DFT results

Ni₃Ag₄Ge(0001) (space group P-3), spin polarization neglected
functional: r²SCAN+rVV10
E_surf: 1.21 J/m^2

V8Pt (space group P-3m1), (0001) surface
functional: PBE
E_surf: 2.58 J/m^2

LuTeBr(10-2) (space group P2₁/m)
functional: r²SCAN+D4
E_surf: 0.19 J/m^2

CoB(010) (space group Cmcm), spin polarization neglected
functional: r2SCAN
E_surf: 2.80 J/m^2

LiAc2Rh3 (space group R-3m), (20-25) surface
functional: r2SCAN
E_surf: 0.94 J/m^2

CsNiRu₂As₃(001) (space group Immm), spin polarization neglected
functional: r²SCAN+rVV10
E_surf: 0.43 J/m^2

CsOs2B2 (space group I4/mmm), (001) surface
functional: r²SCAN+rVV10
E_surf: 0.46 J/m^2

Th₂Ni(001) (space group I4/mcm), spin polarization neglected
functional: PBE
E_surf: 1.23 J/m^2

Th₄B(100) (space group Pm-3m)
functional: r²SCAN+rVV10
E_surf: 1.23 J/m^2

Sr₂IrB(01-11) (space group P-3m1)
functional: r2SCAN
remark: perhaps lowered by a distortion
E_surf: 0.81 J/m^2

Cs₂Zn₅O₆(001) (space group P-4m2), another cut of the same face
functional: r²SCAN+rVV10
remark: may be polar
E_surf: 0.61 J/m^2

Th₃Sn(111) (space group Pm-3m)
functional: PBE
E_surf: 1.01 J/m^2